First-principles data

## Bi3SBr7 [No. 156]
r²SCAN+rVV10 results
band centre from the valence band top (filled shells, Br 4p): -1.57 eV

## Na3AcSc2Te6 [No. 12]
r²SCAN+rVV10 results
band centre from the valence band top (filled shells, Te 5s): -10.22 eV
electrons per atom (filled shells, Te 5p): 4.8
band centre from the valence band top (filled shells, Te 5p): -1.81 eV

## K2TlTiBr6 [No. 2]
r²SCAN+U+rVV10 results
band centre from the valence band top (filled shells, Ti 3d): -2.09 eV
electrons per atom (filled shells, Br 4p): 5.5
band centre from the valence band top (filled shells, Br 4p): -2.30 eV

## Rb2AgPS4 [No. 2]
r²SCAN+rVV10 results
band centre from the valence band top (filled shells, S 3p): -2.30 eV